Computed values

crystal & symmetry & case & functional & remark & result & measured \\
\hline
RhCo$_2$Fe & I$\bar{4}$m2, no. 119 & - & r2SCAN meta-GGA & - & net spin moment 1.9 μB per atom & - \\
InZnPTe & R3m, no. 160 & - & MACE-MPA-0+D3(BJ) (machine-learned potential) & - & incompressibility 62 GPa & - \\
BiSnS & C2/m, no. 12 & at 3 gigapascals & r2SCAN+rVV10 & - & mean density of states in a window of roughly ±0.2 eV centred on E$_F$ 0.208 states/eV per atom & - \\
AuAgK$_8$Br$_6$ & Immm, no. 71 & - & PET-OMAD-S (machine-learned potential) & - & V/N 36 Å³ per atom & - \\
CdBi2S4 & R-3m & - & N12-SX & - & calculated E$_g$ 1.7 eV & - \\
Co$_5$Mn$_3$ & Pmm2, no. 25 & - & MACE-MPA-0 (machine-learned potential) & - & lowest zone-center optical phonon frequency (negative if imaginary) 105.0 cm-1 & - \\
ZrHfSeO$_5$ & Pm, no. 6 & uniaxially strained by -1.5% along [010], zero transverse strain & r2SCAN50 & - & calculated E$_g$ 4.3 eV & - \\
Cr2B & I4/mcm & +2% biaxial strain in the (001) plane & N12-SX & - & calculated E$_g$ 0.0 eV & unstrained Cr2B (tetragonal, I4/mcm): band gap 0 eV (metallic, no gap) \\
Sc5Ni & C2/m & - & DFT (PBEsol) & - & V/N 21 Å³ per atom & - \\
PbZn2SeTe2 & P3m1 & - & PET-OMat-S (machine-learned potential) & - & V/N 32 Å³ per atom & - \\
BaLi4Sb2 & R-3m & - & r2SCAN meta-GGA & - & harmonic average of the effective mass of holes over crystal directions 0.361 m_e & - \\
Co$_3$FeSi$_2$ & C2/m, no. 12 & - & HSE06 hybrid DFT & doubtful & net spin moment 1.2 μB per atom & - \\
InFeIr2 & Fm-3m & - & DFT (PBEsol) & - & net spin moment 1.1 μB per atom & - \\
Zr$_6$Ag$_7$F$_{31}$ & R$\bar{3}$, no. 148 & [11$\bar{2}$0] axis strained uniaxially by +1% & r2SCAN meta-GGA & - & conduction-band effective mass 0.75 m_e & - \\
Ag$_2$SiTe$_3$ & Cm, no. 8 & +4.5% shear, axes [100] and [010] & HSE06 hybrid DFT & - & mean density of states in a window of roughly ±0.4 eV centred on E$_F$ 0.250 states/eV per atom & - \\
RuCu2Al4 & Cmmm & - & HSEsol & - & calculated E$_g$ 0.0 eV & - \\
ordered GaP$_{0.375}$Sb$_{0.625}$ & P3m1, no. 156 & - & r2SCAN meta-GGA & - & theoretical density 5.120 g/cc; mean nearest-neighbour distance 2.497 Å; lattice parameter along the a axis 4.148 Å; c-axis lattice parameter 27.41 Å; average nearest-neighbor distance at the 4-coordinate P site 2.465 Å & - \\
enargite-type Cu$_3$PSe$_4$ & - & - & r2SCAN meta-GGA & - & maximum first-shell bond length around phosphorus 2.283 Å & - \\
AgPdPt$_2$Mg$_4$ & R$\bar{3}$m, no. 166 & - & SOGGA11 & - & E$_{form}$ -0.7 eV/atom & - \\
Al$_5$InSbAs$_5$ & P3m1, no. 156 & - & LAK & - & strong-absorption edge at α = 10 × 10⁴ cm⁻¹ 2.973 eV; 589 nm reflectivity 28.80 %; n(589 nm) 3.315; extinction coefficient κ (λ = 589 nm) 0.066; n(193 nm) 1.358; extinction coefficient κ (λ = 193 nm) 2.642 & - \\
TaPbNO$_2$ & P4mm, no. 99 & - & SCAN & - & V/N 14 Å³ per atom & - \\
TaTi & Pmmn, no. 59 & at the lattice parameters of TiMo & DFT (PBEsol) & - & incompressibility 207 GPa & - \\
AuMgSb & F$\bar{4}$3m, no. 216 & biaxially strained by +2% in the (001) plane & HSE06 hybrid DFT & - & V/N 23 Å³ per atom & - \\
Cu$_3$Li & Pm$\bar{3}$m, no. 221 & - & HSE12s & - & V/N 12 Å³ per atom & - \\
CF$_2$OS & P2$_1$/c, no. 14 & biaxially strained by -0.75% in the (010) plane & rVV10 & - & ΔE vs. the undeformed cell 0.141 meV per atom; half-trace of the in-plane stress tensor (compression negative) -0.198 GPa & - \\
Hg$_2$CdMgSe$_4$ & P3m1, no. 156 & ordered P3m1 structure with 20% unlike-atom pairs & HSE06 hybrid DFT & - & lattice parameter along the a axis 4.333 Å; c-axis lattice parameter 14.09 Å; theoretical density 6.190 g/cc; mean nearest-neighbour distance 2.637 Å & - \\
NiPt$_4$Fe$_5$ & Pmmm, no. 47 & - & DFT (PBEsol) & doubtful & MAE per atom (> 0 for easy axis) -0.346 meV per atom; magneto-crystalline anisotropy energy (MAE) per volume (positive values favour an easy axis) -4.283 MJ/m³ & - \\
Pb6S2SeTe3 & Pmmm & -0.75% biaxial strain in the (001) plane & r2SCAN meta-GGA & - & V/N 31 Å³ per atom & - \\
Sb4Se3 & R-3m & - & DFT (PBEsol) & doubtful: it relaxed to a cell whose proportions differ from the given one's by over 8% & E$_{form}$ -0.2 eV/atom & - \\
HfTe & P4/nmm, no. 129 & - & HSE06+D3(BJ) & doubtful: it relaxed to a cell whose proportions differ from the given one's by over 8% & calculated E$_g$ 0.0 eV & - \\
PtNi$_4$Pd$_4$ & I4/mmm, no. 139 & - & HSE06 hybrid DFT & - & mean density of states in a window of roughly ±0.2 eV centred on E$_F$ 0.392 states/eV per atom; spin polarisation of the electronic states near the Fermi level -46.89 %; largest atomic spin magnetic moment 1.199 Bohr magnetons & - \\
NbTiN$_2$ & P4/mmm, no. 123 & biaxially strained by +0.8% in the (001) plane & mBEEF & - & mean density of states in a window of roughly ±0.2 eV centred on E$_F$ 0.460 states/eV per atom; ⟨v$_F$⟩ 7.986 10⁵ m/s; half-trace of the in-plane stress tensor (compression negative) 5.342 GPa & - \\